With transition-state theory on optB88-vdW//r²SCAN+rVV10, we obtain for the reaction N-H* + Ru(dmbd)(CO)3 → N-Ru(CO)3(dmbd·H)* (Ru(dmbd)(CO)3 = tricarbonyl(2,3-dimethylbutadiene)ruthenium) on (3 NH<sub>2</sub> + 1 NH<sub>3</sub>) per 4 top Al atoms on AlN(0001) (1.00 nm² slab cell, gas phase at 10 Pa) (remark: r2SCAN+rVV10 missed its lab check on sticking probabilities; includes a surface proton's move; the polar slab has an unscreened field; the product can fall back, so it assumes a further step that takes 1 s; with estimated vibrations) a log10(net TOF / s⁻¹) at 150 °C, without competing reactions of -32.1, a log10(net TOF / s⁻¹) at 250 °C, without competing reactions of -28.5, a log10(net TOF / s⁻¹) at 350 °C, without competing reactions of -25.9 and a log10(net TOF / s⁻¹) at 450 °C, without competing reactions of -24.1.
Calculations on a Si vacancy near the interface of pseudomorphic Si0.75Ge0.25 on Si(001) (0.7 Å into the Si from interface 1, at a site bonded to 4 Si) with DFT-HSE06 (remark: one site in one model) yield a net spin moment of the cell at charge +2 of 0.00 Bohr magnetons and a minimum silicon–silicon separation across the vacancy in the +2 charge state of 3.78 Å.
With RPA+rSE@PBEsol//r²SCAN+rVV10, we obtain for NH<sub>3</sub> on (111)-oriented diamond with a single hydrogen atom bonded to every surface carbon (adsorbed as the whole molecule, 1.14 per square nanometre) (remark: not checked against measurements) an adsorbate binding energy E<sub>b</sub> (more negative = stronger binding) of -0.11 eV.
With LAK on r²SCAN geometries, we obtain for an In atom (neighbours O at 2.12, 2.15, 2.19 and 2.21 Å; H at 1.80 Å; nearest metal Ga at 3.31 Å; 1.8 Å from the defect) at an O vacancy holding one H (charge +1; as H on metal; the missing O was bonded to 1 In and 2 Ga; nearest metals In at 2.0 Å, Ga at 2.7 Å, Ga at 2.9 Å, Zn at 3.2 Å and Zn at 3.3 Å) in amorphous InGaZnO4 of low density (4.75 g/cm³) (remark: such values missed their lab check, which had only other elements; a learned potential made the glass; includes a lasting rearrangement of the glass) a ¹¹⁵In nuclear quadrupole coupling constant (C_Q) of 283 MHz and a quadrupole asymmetry parameter η of 0.84.
Calculations on the [HfF<sub>2</sub>(H<sub>2</sub>O)<sub>6</sub>]²⁺ complex in water (dodecahedral geometry, singlet state) with ωB97M-V/SMD//B3LYP-D4 with no outer waters yield a lowest Hf–F Wiberg bond index of 0.70, a greatest Wiberg index W(Hf–F) of 0.71, a min. Hf–O(aqua) Wiberg bond order (WBO) of 0.31 and a maximum Hf–OH₂ Wiberg bond index of 0.37.
Calculations on tetrakis(dimethylamido)titanium adsorbed on amorphous TiO<sub>2</sub> surface bearing 4.1 OH groups per nm² (1.46 nm² slab cell, gas phase at 10 Pa) with transition-state theory on HSE06-D3(BJ)//r²SCAN+rVV10 (remark: not checked against measurements; one patch of a glass that a learned potential made) yield a log10(θ) at adsorption-desorption equilibrium for the intact molecule, 250 °C, reactions ignored of -3.5.
Calculations on polar orthorhombic (Pca21) ZrO2 with Ba on 6.25% of the cation sites and compensating vacancies on 3.12% of the O sites ((111) film at +2% biaxial strain, one quasi-random Zr30Ba2O62 cell, single domain, axis 1 the long one and 3 along the polarization as counted from fluorite) with DFT-PBEsol (remark: not checked against measurements; the polar phase is strongly distorted) yield a piezoelectric charge constant d<sub>33</sub>,f of a clamped film, perpendicular to the film plane of 0.55 pm/V.
Calculations on isolated carbon adatom on an unsupported 2H-WSe<sub>2</sub> monolayer with r²SCAN+rVV10 (remark: the same atoms are lower as another defect; not checked against measurements) yield a formation energy when neutral (from graphite) of 6.14 eV.
With HSE06 ΔSCF, we obtain for a Ge atom (bonded to 4 Si at 2.41 to 2.66 Å; 2.4 Å from the defect's centre; 2.3 Å into the Si0.75Ge0.25 from the interface) at a Ge vacancy (charge 0; 0.5 Å into the Si0.75Ge0.25 from the interface) in a stack of SiO<sub>2</sub>/Si<sub>0.75</sub>Ge<sub>0.25</sub>(001) system with the in-plane lattice parameter fixed to that of Si (remark: atoms' shifts narrowly missed their lab check; one small model of the interface; the alloy is an ordered stand-in; atoms move off their sites) a Ge 2p CLS vs. the mean BE in the defect-free Si<sub>0.75</sub>Ge<sub>0.25</sub> interior of 0.07 eV.
Calculations on Cl_ad on Co(0001) with RPBE//rev-vdW-DF2 (remark: the same calculation in rev-vdW-DF2 missed its lab check on binding energies) yield a harmonic free energy of adsorption at 10 Pa and 200 °C of -2.18 eV, a harmonic free energy of adsorption at 10 Pa and 300 °C of -1.97 eV and a harmonic free energy of adsorption at 10 Pa and 400 °C of -1.77 eV.
Calculations on TiCl4 adsorbed on a full inhibitor layer of aniline (bound by aniline → C6H6N* + ½ H2; 1.9 per nm²), less one molecule per cell, on clean Ru(0001) (1.57 nm² slab cell, gas phase at 10 Pa) with transition-state theory on r²SCAN+rVV10 (remark: not checked against measurements; with estimated vibrations) yield a log10(θ) at adsorption-desorption equilibrium for the intact molecule, 250 °C, reactions ignored of 0.0.
With DFT-r2SCAN, we obtain for a near-interface N DB (backed by 2 Si) in the SiO<sub>2</sub>/Si<sub>3</sub>N<sub>4</sub> stack (4.9 Å into the amorphous Si3N4 from interface 1, total charge 0, reaction: N-H → bare N + H on a nearby anion) (remark: one path at one site in one model; not checked against measurements) a forward activation energy of 2.08 eV, a reverse reaction barrier of 0.37 eV and an energy difference between final and initial states, E<sub>f</sub> − E<sub>i</sub> of 1.72 eV.
Calculations on the gas-phase dissociative electron attachment e⁻ + Rh(C5Me5)(cod) → Rh(cod)⁻ + C5Me5 (cod: 1,5-cyclooctadiene) with PBE0-D3(BJ)//ωB97X-D3(BJ) (remark: not checked against measurements; a ground state's spin is unsure) yield a thermodynamic energy threshold E<sub>thr</sub> at 0 K of 3.85 eV.
With harmonic transition-state theory on r²SCAN+rVV10//rev-vdW-DF2, we obtain for the step Ir(CH<sub>3</sub>NC(CH<sub>3</sub>)NCH<sub>2</sub>)* → Ir* + CH<sub>3</sub>NC(CH<sub>3</sub>)NCH<sub>2</sub>* on the Al/Ir-terminated IrAl(110) surface (remark: the same calculation in rev-vdW-DF2 missed its lab check on barriers; the barrier may be too low, as DFT didn't follow the whole path) a log₁₀ of the forward rate constant k<sub>f</sub> (s⁻¹) at 200 °C of 2.8, a log₁₀ of the forward rate constant k<sub>f</sub> (s⁻¹) at 300 °C of 4.6, a log₁₀ of the forward rate constant k<sub>f</sub> (s⁻¹) at 400 °C of 5.8 and a log10(k<sub>rev</sub>/s⁻¹) at 300 °C, per site at unit coverages of 5.4.
Calculations on rutile TiO2 with 1 Al for Ti and 1 interstitial H in 8 formula units (lowest arrangement found, (110) film clamped to the lattice of MoO2, space group P1) with DFT-PBEsol (remark: not checked against measurements) yield a wavenumber of the lowest-lying optic mode at the Brillouin-zone centre (25-atom cell, no LO–TO splitting) of 82 cm-1 and a highest zone-centre optical phonon frequency in the 25-atom cell without LO-TO splitting of 3385 cm-1.
Calculations on a Ga atom (neighbours O at 1.88, 1.93 and 1.97 Å; H at 1.84 Å; nearest metal Ga at 2.93 Å; 1.84 Å from the defect) with the most spin in its sphere at an O vacancy holding one H (charge 0; as H on metal; the missing O was bonded to 2 Ga and 2 Zn; nearest metals Ga at 1.9 Å, Zn at 2.1 Å, Ga at 2.1 Å, Zn at 3.2 Å and Ga at 3.2 Å) in amorphous GaZnO_x (Ga/Zn = 2/1) with LAK on r²SCAN geometries (remark: not checked against measurements; a learned potential made the glass; the isotropic part lacks core polarization; this form is never the stable one in HSE06) yield a ⁶⁹Ga Fermi-contact hyperfine constant of 2391 MHz, a ⁶⁹Ga hyperfine tensor principal component with the smallest absolute value of 2318 MHz, an intermediate-magnitude principal value of the ⁶⁹Ga hyperfine tensor of 2323 MHz and a largest-magnitude principal value of the ⁶⁹Ga hyperfine tensor of 2531 MHz.
With DFT-HSE06, we obtain for an O-vacancy complex with 2 N in place of 2 neighboring O, near the interface between amorphous Al<sub>2</sub>O<sub>3</sub> and the amorphous InGaZnO<sub>4</sub> beneath it (within non-crystalline InGaZnO<sub>4</sub>, 6.4 Å from interface no. 1) (remark: one site in one model; a metastable level; the glass itself may hold the carrier; includes a wider rearrangement of the stack; an unsure charge correction; this method missed its lab check) an E(+3/+2) − E<sub>V</sub>, with E<sub>V</sub> of amorphous InGaZnO<sub>4</sub> of 2.18 eV.
Calculations on gaseous GaH3(NHMe2)⁺ (doublet, in loosely held pieces, cation of: (dimethylamine)trihydridogallium) with ωB97X-D3(BJ) yield a zero-point vibrational energy of 3.265 eV.
Calculations on the close-packed B-type step (triangular microfacet) on the (111) surface of Al (aluminium) [Fm-3m, cubic] (non-reconstructed (553) vicinal slab, 1 ML step height, 10.7 Å terrace width) with r²SCAN+rVV10 on rescaled PBEsol geometries (remark: this method missed its lab check) yield a formation energy per step-edge period of 275 meV and a step line energy of 97.7 meV/Å.
With DFT-r2SCAN, we obtain for the (101) facet of NiSi (nickel monosilicide) [Pnma, orthorhombic] (MnP-type structure, axes b < a < c, 18.8 Å slab, relaxed in the 1×1 cell, cut between atomic planes 0.71 Å apart, with Si outermost on both sides, for the Si atom 0.34 Å below the outermost atom) an outward displacement from the ideal bulk position of 0.05 Å, a displacement parallel to the surface from the ideal bulk site of 0.02 Å, a net Bader charge of 0.42 e and a minimum Si-Ni distance of 2.268 Å.
Calculations on Ni(tmeda)Cl2* + AlCl3* → Ni(tmeda)Cl* + AlCl4* on the Al/Ni-terminated NiAl(110) surface (tmeda: tetramethylethylenediamine) with rev-vdW-DF2 (remark: this method puts whole depositions too far uphill) yield a reaction energy relative to isolated adsorbed species, without coadsorbate interactions of -0.56 eV.
Calculations on polar o-HfO<sub>2</sub> with 6.25% of the cations replaced by Sc and 1.56% of the O sites left vacant as compensation ((001) film, +1% epitaxial strain, one Hf<sub>30</sub>Sc<sub>2</sub>O<sub>63</sub> SQS supercell) with r²SCAN+rVV10 yield a volume per cation site of 33.60 Å^3, an average polar distortion amplitude per anion, measured from the fluorite positions of 0.265 Å and an average biaxial film stress σ<sub>f</sub> (compressive negative) of 4.6 GPa.
With r²SCAN+rVV10, we obtain for the etch step H(g) → H (on the site's own Si), with the surface's Ge-Si parted (the first reaction of H• near the Si-Si dimer bond of (*Ge)(*Si)(*SiH)SiH; Ge in place of one of the site's Si neighbours) on H-terminated Si(100)-(2×1), one H per dimer atom (simulation cell with a 1.18 nm² cross-section parallel to the surface) (remark: not checked against measurements) a reaction energy relative to the separated reactants of -1.13 eV.
With scalar-relativistic CCSD(T), we obtain for a neutral Ne atom interacting with a neutral Sr atom in vacuum (lowest-energy electronic solution found, vs. two non-interacting atoms) (remark: not checked against measurements) an interaction energy at a separation of 0.5 Å of 803.9 eV, an interaction energy at a separation of 0.6 Å of 469.9 eV, an interaction energy at a separation of 0.7 Å of 275.8 eV, an interaction energy at a separation of 0.8 Å of 166.2 eV, an interaction energy at a separation of 0.9 Å of 104.7 eV and an interaction energy at a separation of 1 Å of 69.23 eV.